* Se2S (C2, monoclinic), temperature: 600, bands: hse06, carriers: holes, doping: 19: strained cells' stresses (r2SCAN) input longitudinal modulus for the AMSET calculation 22 GPa
* Ge2Te3 (P1, triclinic): strained cells' stresses (r2SCAN+rVV10) input longitudinal modulus for the AMSET calculation 23 GPa
* TlCuHfS3 (Pnma): strained cells' stresses (r2SCAN) input longitudinal modulus for the AMSET calculation 75 GPa
* ordered Mg0.25Cd0.75Sb2 (C222, orthorhombic), temperature: 300, bands: hse06, carriers: holes, doping: 19: strained cells' stresses (r2SCAN+rVV10) input longitudinal modulus for the AMSET calculation 56 GPa
* arsenic telluride (Pnn2, orthorhombic), temperature: 300, bands: hse06, carriers: holes, doping: 19: strained cells' stresses (r2SCAN+rVV10) input longitudinal modulus for the AMSET calculation 37 GPa
* OsMo2Te4 (P-1, triclinic), temperature: 600, bands: hse06, carriers: holes, doping: 19: strained cells' stresses (r2SCAN+rVV10) input longitudinal modulus for the AMSET calculation 86 GPa
* AgCuBeSnTe4 (I-4), temperature: 600, bands: hse06, carriers: electrons, doping: 19: strained cells' stresses (r2SCAN+rVV10) input longitudinal modulus for the AMSET calculation 82 GPa
* TlInSeS (R3m, rhombohedral), temperature: 300, bands: hse06, carriers: electrons, doping: 19: strained cells' stresses (r2SCAN+rVV10) input longitudinal modulus for the AMSET calculation 86 GPa
* indium monosulfide (P6_3/mmc, hexagonal), temperature: 900, bands: hse06, carriers: holes, doping: 19: strained cells' stresses (r2SCAN) input longitudinal modulus for the AMSET calculation 40 GPa
* Te7S2 (C2, monoclinic): strained cells' stresses (r2SCAN+rVV10) input longitudinal modulus for the AMSET calculation 41 GPa
* ordered Hg0.125Cd0.875S2 (R-3, rhombohedral), temperature: 900, bands: hse06, carriers: electrons, doping: 19: strained cells' stresses (r2SCAN+rVV10) input longitudinal modulus for the AMSET calculation 103 GPa
* zinc germanium nitride (I-42d, tetragonal), temperature: 300, carriers: electrons, doping: 19: DFT-r2SCAN input longitudinal modulus for the AMSET calculation 305 GPa